When a wurtzite Al0.67Sc0.33N(0001) film sandwiched between N-terminated VN(111) electrodes under short-circuit conditions (thickness = 8 cation planes, lower-concentration cation in ordered zigzag chains, misfit strain applied to the rock-salt VN electrodes, abrupt interfaces and a single domain assumed) is calculated with self-consistent HSE06 on r²SCAN+rVV10 geometries (remark: the same calculation in HSE06 missed its lab check; an electrode reconstructed; sensitive to spin; a hybrid is unreliable in the metal), the electron Schottky barrier height with polarization pointing away from the interface is 2.84 eV, the electron barrier height for polarization directed toward the interface is 2.80 eV, the p-type SBH (polarization away from the interface) is 1.26 eV and the hole barrier height for polarization directed toward the interface is 1.30 eV.
When the aqueous cleavage of the Ti-N bond of Ti(NH2)3-NHTi(NH2)3 (a cluster model of a nitrogen-rich nitride of Ti) by water (3 further explicit waters, in pure water, hydrolysis) is calculated with ωB97M-V/C-PCM//B3LYP-D4 (remark: this method missed its lab check; includes the metal's uptake of water; the metal may hold too few waters; forms with a further bridge, which can be much lower, were left out), the G(reactant complex) − G(separated reactants) at 25 °C is -298.7 kJ/mol, the activation free energy ΔG‡ for breaking the Ti-N bond at 25 °C (referenced to infinitely separated reactants) is -263.3 kJ/mol and the relative Gibbs energy of the post-reaction complex (25 °C, separated reactants as zero) is -327.0 kJ/mol.